DFT results

Crystal, Symmetry, System, Theory, Result, expt.
EuO, Fm-3m, -, r2SCAN+rVV10, theoretical density 8.82 g/cm³; cohesive energy (E_coh) 5.74 eV per atom; density of states at the Fermi level 0.51 per eV per atom, "density 8.25 g/cm³ (halite, calculated from molar volume)"
CuNiZn2, Fm-3m, -, DFT-r2SCAN, magnetization M 0.0 Bohr magnetons per atom, -
perovskite bismuth indate, Pna21, -, DFT-HSE06, computed bandgap 4.2 eV, -
Au2Hg3S4, P-1, -, r2SCAN+rVV10, shear elastic modulus 5 GPa; tensile modulus 13 GPa, -
barium cyanamide, R-3m, -, DFT-PBE, magnetization M 0.0 Bohr magnetons per atom, -
MgBeSe2, I-42d, -, DFT-HSE06, computed bandgap 3.6 eV, -
KMgCrF6, R-3m, -, r2SCAN+U, magnetization M 0.0 Bohr magnetons per atom, -
Ag2HfTe3, C2/m, -, r2SCAN+rVV10, theoretical density 7.82 g/cm³; energy relative to competing phases 23 meV/atom; cohesive energy (E_coh) 3.93 eV per atom, -
Sr2Ag9Ga8, R-3m, -, DFT-r2SCAN, theoretical density 7.78 g/cm³; energy relative to competing phases 85 meV/atom; cohesive energy (E_coh) 2.91 eV per atom; density of states at the Fermi level 0.34 per eV per atom, -
CuGe2MnTh, P42/mmc, transition: Curie, "PBE linear response, mean field", T_C^MFA (linear response) 651 K, -
orthorhombic I, Cmce, -, "derived from diffusion Monte Carlo on cohesion (with LDA's fixed nodes, against r2SCAN+rVV10)", reduction in cohesive energy by diffusion Monte Carlo 0.17 eV per atom, -
InO6ReSr2, P21/c, -, DFT-r2SCAN, E_form -2.4 eV per atom, -
MgB2C2, Pnma, -, DFT-r2SCAN, bulk modulus K 100 GPa, -
europium difluoride, P4/nmm, -, DFT-r2SCAN, theoretical density 7.06 g/cm³; energy relative to competing phases 49 meV/atom; cohesive energy (E_coh) 5.35 eV per atom, "EuF2 (cubic, Fm-3m): density 6.5 g/cm³"
CoLi2O4Rh, Imma, element: Li, r2SCAN+U, V_avg for complete Li removal 3.97 V, -
MgMnO6Si2, C2/c, -, r2SCAN+U, magnetization M 0.0 Bohr magnetons per atom, -